Computed values

## β-trisilicon tetranitride, C–O defect pair (C_{Si}–O_{N}), charge -2, spin 1/2, on the N site with 3 Si at a mean 1.74 Å, about C1 symmetry, nucleus: Si with 4 N at 1.72 to 1.77 Å, 3.04 Å from the atom with the most spin
DD-PBE0 on HSE06 geometries results
remark: the isotropic part lacks core polarization
isotropic ²⁹Si hyperfine coupling a: -17.8 MHz
axial ²⁹Si hyperfine coupling b (A∥ = a + 2b): -2.60 MHz

## breaking of the silicon–silicon bond in Si(GeH3)(SiH3)(OH)-SiH3 (a molecular model of SiGe) by reaction with liquid water, pure water, 3 explicit water molecules added, direct reaction, no adduct formed
PBE0-D3(BJ)/SMD//B3LYP-D4 results
remark: this method missed its lab check
Gibbs energy barrier at 25 °C (largest rise from the reactants or any minimum reached first): 109.4 kJ/mol
log10 of the Eyring rate per bond in s⁻¹ (25 °C, in pure water): -6.4